| formula | symmetry | case | theory | result |
|---|---|---|---|---|
| LaNiNb₂O₇F | P4/mmm | - | PBEsol+DMFT | largest screened d-shell local moment in the paramagnetic phase 1.916 μ_B; largest equal-time local magnetic moment of any d shell 1.944 μ_B |
| Mo5CrN6 | C2/m | on the lattice of Hf5CrN6 | PBEsol+DMFT | largest screened d-shell local moment in the paramagnetic phase 3.067 μ_B; largest equal-time local magnetic moment of any d shell 3.284 μ_B |
| CrW₃C₂N₂ | P6̄m2 | - | PBEsol+DMFT | largest screened d-shell local moment in the paramagnetic phase 0.645 μ_B; largest equal-time local magnetic moment of any d shell 2.035 μ_B; quasiparticle mass enhancement 1/Z 1.415 |
| Sc₂NiIn₈ | P4/mmm | - | PBEsol+DMFT | largest screened d-shell local moment in the paramagnetic phase 0.037 μ_B; largest equal-time local magnetic moment of any d shell 0.954 μ_B; quasiparticle mass enhancement 1/Z 1.038 |
| NiAgSn₆ | R3̄ | - | PBEsol+DMFT | largest screened d-shell local moment in the paramagnetic phase 0.000 μ_B; largest equal-time local magnetic moment of any d shell 0.933 μ_B; quasiparticle mass enhancement 1/Z 1.026 |
| Ta₂MoGe₂Si₄ | C2 | at p = 12 GPa | PBEsol+DMFT | largest screened d-shell local moment in the paramagnetic phase 0.045 μ_B; largest equal-time local magnetic moment of any d shell 1.705 μ_B; quasiparticle mass enhancement 1/Z 1.025 |
| FePt2Ni4 | C2/m | - | PBEsol+DMFT | largest screened d-shell local moment in the paramagnetic phase 2.650 μ_B; largest equal-time local magnetic moment of any d shell 2.859 μ_B |
| IrCu2Ni | I4/mmm | -0.8% biaxial strain in the (100) plane | PBEsol+DMFT | largest screened d-shell local moment in the paramagnetic phase 0.280 μ_B; largest equal-time local magnetic moment of any d shell 1.028 μ_B; quasiparticle mass enhancement 1/Z 1.348 |
| SrSc2TiO6 | P4/mmm | - | PBEsol+DMFT | largest screened d-shell local moment in the paramagnetic phase 0.000 μ_B; largest equal-time local magnetic moment of any d shell 1.188 μ_B |
| CrAl₈ | I4/mmm | - | PBEsol+DMFT | largest screened d-shell local moment in the paramagnetic phase 2.262 μ_B; largest equal-time local magnetic moment of any d shell 2.873 μ_B |
| Cs₂KCoC₆N₆ | Fm3̄m | - | PBEsol+DMFT | largest screened d-shell local moment in the paramagnetic phase 0.000 μ_B; largest equal-time local magnetic moment of any d shell 1.256 μ_B |
| A15 V3Pt | Pm-3n | - | PBEsol+DMFT | largest screened d-shell local moment in the paramagnetic phase 0.315 μ_B; largest equal-time local magnetic moment of any d shell 1.911 μ_B; quasiparticle mass enhancement 1/Z 1.332 |
| Ni₃Fe₄ | I4/mmm | - | PBEsol+DMFT | largest screened d-shell local moment in the paramagnetic phase 2.083 μ_B; largest equal-time local magnetic moment of any d shell 2.500 μ_B |
| C₄H₁₄Cl₂CoN₂O₆ | P2₁/c | - | PBEsol+DMFT | largest screened d-shell local moment in the paramagnetic phase 2.867 μ_B; largest equal-time local magnetic moment of any d shell 2.890 μ_B |
| Rh3PtCu4 | P2/m | at 12 GPa | PBEsol+DMFT | largest screened d-shell local moment in the paramagnetic phase 0.183 μ_B; largest equal-time local magnetic moment of any d shell 1.264 μ_B; quasiparticle mass enhancement 1/Z 1.153 |
| BaSrCaFeO6 | P42/mmc | - | PBEsol+DMFT | largest screened d-shell local moment in the paramagnetic phase 2.662 μ_B; largest equal-time local magnetic moment of any d shell 2.963 μ_B |
| V2GaC | P63/mmc | +2.4% biaxial strain in the (10-10) plane | PBEsol+DMFT | largest screened d-shell local moment in the paramagnetic phase 0.123 μ_B; largest equal-time local magnetic moment of any d shell 1.803 μ_B; quasiparticle mass enhancement 1/Z 1.224 |
| orthorhombic CuGeO3 | Pmma | +3% shear strain between [001] and [100] | PBEsol+DMFT | largest screened d-shell local moment in the paramagnetic phase 0.881 μ_B; largest equal-time local magnetic moment of any d shell 0.949 μ_B |
| MgMnRu₄Ga₂ | Immm | - | PBEsol+DMFT | largest screened d-shell local moment in the paramagnetic phase 2.803 μ_B; largest equal-time local magnetic moment of any d shell 3.140 μ_B |
| NiAl₂Se₄ | C2/m | using the NiCo₂Se₄ cell parameters | PBEsol+DMFT | largest screened d-shell local moment in the paramagnetic phase 0.368 μ_B; largest equal-time local magnetic moment of any d shell 1.070 μ_B; quasiparticle mass enhancement 1/Z 1.571 |
| MgAg2TiSe4 | I-4 | - | PBEsol+DMFT | largest screened d-shell local moment in the paramagnetic phase 0.038 μ_B; largest equal-time local magnetic moment of any d shell 1.451 μ_B |
| B11 TiAu | P4/nmm | -1% biaxial strain in the (001) plane | PBEsol+DMFT | largest screened d-shell local moment in the paramagnetic phase 0.109 μ_B; largest equal-time local magnetic moment of any d shell 1.655 μ_B; quasiparticle mass enhancement 1/Z 1.145 |
| TiTa₂S₂Se₄ | P3m1 | - | PBEsol+DMFT | largest screened d-shell local moment in the paramagnetic phase 0.050 μ_B; largest equal-time local magnetic moment of any d shell 1.442 μ_B; quasiparticle mass enhancement 1/Z 1.002 |
| Ta4CoFe3 | P4/mmm | - | PBEsol+DMFT | largest screened d-shell local moment in the paramagnetic phase 0.958 μ_B; largest equal-time local magnetic moment of any d shell 1.887 μ_B; quasiparticle mass enhancement 1/Z 2.336 |